r2SCAN+rVV10 run on clean Ir(111) surface, N atom (bonded to 3 Ir of the surface) of adsorbed atomic N, surface concentration Γ = 0.98 nm⁻² finished: r(N_ads–Ir_surf) = 1.94 Å, perpendicular height above the outermost heavy atom of the adsorbate-free substrate = 1.1 Å